Computed values

1. TaPt2S3Se3 (space group Cm), 2D form, number of layers: 1: rVV10 calculated energy band gap 0.00 eV
2. TiNb4C4 (space group I4/m): vdW-DF3-opt1 electronic density of states near the Fermi level (within about 0.4 eV) 0.435 states/eV per atom
3. Mn4NiAuN2 (space group P-6m2): DFT (PBEsol) volume 10.7 Å^3/atom
4. MgNiAu6 (space group P4/mmm), neutral Au-on-Ni antisite, 32-atom cell, from the pure elements: DFT (PBEsol) formation enthalpy -0.29 eV
5. YPd8Ga4 (space group C2/m): HSE06 hybrid DFT electronic density of states near the Fermi level (within about 0.4 eV) 0.324 states/eV per atom
6. Ba2LuScAu2Te6 (space group C2/m): DFT (PBEsol) average distance from Sc to its 6 nearest neighbors 2.965 Å, average distance from Lu to its 6 nearest neighbors 3.051 Å
7. U2Co3Si(10-10) slab (space group P63/mmc), slab thickness = 4.4 Å: CHGNet 0.3.0 (machine-learned potential) surface energy per unit area 1.45 J m-2
8. RbVOI4 (space group C2/m): HSE06+D3(BJ) calculated energy band gap 0.00 eV
9. MgSc2Au4Al (space group R-3m), neutral Sc vacancy, supercell size: 32 atoms: r2SCAN meta-GGA electronic density of states near the Fermi level (within about 0.4 eV) 0.439 states/eV per atom
10. V4Rh5, film with its surfaces parallel to the (100) planes, around 8 Å thick, {110} surface in the parent cubic setting, substitutional Co on the outermost Rh sites: DFT (PBEsol) average nearest-neighbor distance ⟨dNN⟩ 2.382 Å, distance between the outermost atomic planes 6.416 Å, distance from a substituted site to the nearest host atom in the film 2.229 Å
11. Y2ZrZn3 (space group P-3m1), (10-10) surface, 4.2 Å film: r2SCAN meta-GGA electronic density of states near the Fermi level (within about 0.2 eV) 1.127 states/eV per atom
12. La2Au3Zn4Ga (space group P-4m2), neutral Au vacancy (4-fold site), 30-atom cell: BLYP electronic density of states near the Fermi level (within about 0.4 eV) 0.624 states/eV per atom
13. HfZr2Ag (space group P4/mmm): r²SCAN+D3(BJ)-ATM electronic density of states near the Fermi level (within about 0.2 eV) 0.712 states/eV per atom
14. MgHfPt2SbAs (space group Fdd2): r2SCAN meta-GGA volume 20.1 Å^3/atom
15. WInO4 (space group P21/c), S replacing O (2-fold site), 1-in-16 replacement: DFT (PBEsol) electronic density of states near the Fermi level (within about 0.4 eV) 0.346 states/eV per atom
16. PbCuF4(010) slab (space group C2/m), slab thickness = 11.5 Å: LDA+U maximum site-projected spin moment 0.744 Bohr magnetons
17. stannite-type Cu2ZnSiTe4, Pb replacing Cu, 1-in-8 replacement: PBEsol+D3 (remark: doubtful: it includes the strain energy of another functional's geometry) energy of substitution 1.19 eV
18. TaRh(001) slab (space group P2/m), slab thickness = 4.5 Å: TM (remark: doubtful: it includes the strain energy of another functional's geometry) surface energy per unit area 2.59 J m-2
19. RbIBr2 (rubidium dibromoiodide) (space group C2/m): HSE06 hybrid DFT volume 39.9 Å^3/atom
20. TaCo2Ni(100) slab (space group I-4m2), slab thickness = 9.0 Å: vdW-DF-cx (remark: doubtful: it includes the strain energy of another functional's geometry) surface energy per unit area 3.44 J m-2
21. In5Al3As2Sb6 (space group Pm), Se replacing Sb (site 1 of 6), 1-in-12 replacement: SOGGA (remark: doubtful) energy of substitution -0.37 eV
22. Y5Ir2(001) slab (space group C2/c), slab thickness = 7.1 Å: HSE06 hybrid DFT (remark: doubtful: it includes the strain energy of another functional's geometry) surface energy per unit area 1.19 J m-2
23. Cu2O (cuprous oxide) (space group Cmcm), (100) face, slab thickness = 7.4 Å: vdW-DF3-opt2 electron affinity χ 4.56 eV; vs observed: Cu2O (cuprite, Pn-3m): electron affinity 3.1 eV (300 K, approximate value)
24. La3SnO2 (space group I4/mmm), P replacing O, 1-in-10 replacement: DFT (PBEsol) energy of substitution 4.75 eV